Calculated properties

GGA-PBEsol run on Mg2Ir2Al in Immm finished: intrinsic resistivity at 300 K = 12.5 uOhm cm